Calculated properties

crystal; space group; method; volume [Å³ per atom]
Gd2W3O12; Pbcn; DFT-r2SCAN; 22
orthorhombic Au4Ge4Sr3; Immm; DFT-r2SCAN; 24